A Te_{Si}-Bi_{Si} pair in diamond cubic Si in Fd-3m (most stable geometry for each charge state) was studied in r2SCAN, where its (0/+1) CTL above the VBM equals 0.69 eV, its pressure dependence of the (+1/0) level above EV, d(ET − EV)/dP equals -11 meV/GPa and its d[EC − ε(+1/0)]/dP equals -7 meV/GPa.

Within r2SCAN+rVV10 on rescaled r2SCAN geometries, the O_{i} defect in TaSi2 in P6222 (ground-state site, O source: H2O, by-product: H2) (remark: not checked against measurements) is found to have a heat of solution without zero-point correction of 2.31 eV and a solution energy with zero-point vibrational energy (ZPVE) evaluated at the r2SCAN level of 2.09 eV.